Calculations on a-Al0.7Er0.3O1.5/4H-SiC with r2SCAN with hybrid band edges (remark: a learned potential made the glass; this method failed a lab check: barrier for electrons; 4f levels left out) yield an electron barrier of 0.885 eV.

With r2SCAN+rVV10 with HSE06 band edges, we obtain for MoO3(100)/InN(10-10) a valence offset (film less substrate) of -2.25 eV and a conduction offset (film less substrate) of 0.272 eV.

With r2SCAN+rVV10, we obtain for Fm-3m Pt(100) on Fm-3m PbS(100), fit 3 a shortest distance across of 2.36 Å and an interface dipole of 1.97 eV.

With r2SCAN+rVV10, we obtain for hexagonal MoS2(0001) grown on SrCaGe(001) a work of separation of 0.773 J/m², a shortest distance across of 2.86 Å and an interface dipole of 2.09 eV.

With r2SCAN+rVV10 with HSE06 band edges, we obtain for BaAu2O4(110) contacted by Zr2InN(0001) (remark: this method failed a lab check: a barrier's change between two metals on one substrate) an electron barrier of 0.461 eV and a hole barrier of 2.54 eV.

Calculations on HfSe3(001)/CuInSe2(103) with r2SCAN+rVV10 with HSE06 band edges yield a valence offset (film less substrate) of -0.131 eV and a conduction offset (film less substrate) of -0.0462 eV.

With r2SCAN+rVV10, we obtain for Bi(0001) deposited on BaO(110) (remark: this method failed a lab check: a work of adhesion's change between two substrates) a work of separation of 0.660 J/m², a work of adhesion (at most twice the metal's surface energy) of 0.622 J/m² and a contact angle of 0 degrees.

Calculations on the In0.125Al0.875N/GaN heterojunction, coherently strained to (0001)-oriented ZnO with HSE06 + spin-orbit coupling yield an electron barrier from the first layer into the second of -0.699 eV, a calculated first layer's gap of 4.15 eV and a calculated second layer's gap of 3.04 eV.

With r2SCAN+rVV10, we obtain for ScTaO4(110) grown on Cu3VS4(110) a work of separation of 0.828 J/m², a shortest distance across of 2.06 Å and an interface dipole of -0.351 eV.

Calculations on RuGa2(010) contacted by TaO2(100) with r2SCAN+rVV10 with HSE06 band edges (remark: this method failed a lab check: a barrier's change between two metals on one substrate) yield an electron barrier of 0.791 eV and a hole barrier of -0.202 eV.

Calculations on Sb2Te2Se(0001)/GaAs(111)B with r2SCAN+rVV10 with HSE06 band edges yield a valence offset (film less substrate) of -0.461 eV and a conduction offset (film less substrate) of -1.56 eV.

Calculations on monolayer WSe2 on Td-MoTe2 with r2SCAN+rVV10 yield a unrelaxed work of separation of 0.273 J/m², a spacing of 3.52 Å, a work function of the contact of 4.64 eV and a change of vacuum level on adding the sheet of 0.0379 eV.

Calculations on a-HfO2 with a LuTa overlayer with r²SCAN (remark: a learned potential made the glass; this method failed a lab check: effective work function on HfO₂) yield an effective work function of 3.35 eV.

With r2SCAN+rVV10, we obtain for Fm-3m TiN(100) on I41/amd NbBO4(110) (remark: this method failed a lab check: work of separation) a work of separation of 0.987 J/m².

Calculations on the VSi2/Ga2AsSb(001) interface with r2SCAN with HSE06 band edges (remark: this method failed a lab check: a barrier's change between two contacts on one III–V crystal; this method failed a lab check: a barrier's change between two nitrides or other such compounds on Si or Ge) yield an electron barrier of 0.155 eV and a hole barrier of 0.256 eV.

Calculations on the Si0.75Ge0.25/Si0.90625Ge0.09375 heterojunction, coherently strained to (001)-oriented Si with HSE06 + spin-orbit coupling yield an electron barrier from the first layer into the second of -0.0529 eV, a hole barrier from the first layer into the second of 0.163 eV, a calculated first layer's gap of 0.935 eV and a calculated second layer's gap of 1.05 eV.